Simulation summary

Q: What does r2SCAN+rVV10 give for O-covered Ag(100) at a coverage of 18.1 O atoms/nm², starting from the clean surface (lateral cell area of 1.33 nm²) (remark: a rebuilt layer, which a real surface needn't reach; from a provisional projection; the slab may be too thin)?
A: The pre-modification mean ICOHP of the Ag-Ag back bonds that survive, at surface Ag that becomes bonded to 2 added O is -0.60 eV and the mean ICOHP of remaining silver–silver back bonds after the modification at surface Ag attached to 2 added O is -0.31 eV.